Simulation summary

(0001) In4PdRh3 surface [R-3m], top layer a half layer of Pd, then In; r²SCAN; vacuum work function 4.53 eV
Mg8Pd [I4/mmm], (100) surface, ending in Mg over 2 Mg; r²SCAN; vacuum work function 3.27 eV
(0001) IrMg3Pd2Y3 surface [P-62m], top layer Mg3Pd2, then Y3Ir; r²SCAN; vacuum work function 3.49 eV
(100) Co3Ga surface [Fm-3m], top layer CoGa, then 2 Co; r²SCAN; vacuum work function 4.16 eV
(001) BiO2Y2 surface [I4/mmm], top layer Bi, then Y; r²SCAN; vacuum work function 4.90 eV
(401) Al8W3 surface [C2/m], top layer Al8W3, then Al8W3; r²SCAN; vacuum work function 4.32 eV
(10-10) Nb3NiSe6 surface [P6_322], top layer a half layer of Nb2Se4, then NiNb2Se4; r²SCAN; vacuum work function 5.31 eV
(110) Ga2Ni6Y3 surface [Im-3m], top layer Y2Ni2Ga2, then 2 Y; r²SCAN; vacuum work function 3.63 eV
(100) Ca5Pt3 surface [I4/mcm], top layer Ca, then Pt; r²SCAN; vacuum work function 3.07 eV
(10-10) Mn12P7Sm2 surface [P-6], top layer MnP, then Mn; r²SCAN; vacuum work function 3.74 eV
(100) Cu4In2ScTi surface [P4/mmm], top layer ScCu2In, then TiCu2In; r²SCAN; vacuum work function 4.18 eV
(010) CoZr3 surface [Cmcm], top layer Zr, then 2 Zr; r²SCAN; vacuum work function 3.79 eV